DFT results

1. Mg2CdZn5Se8 (R3m): PBE hole effective mass (harmonic mean over directions) 0.433 m_e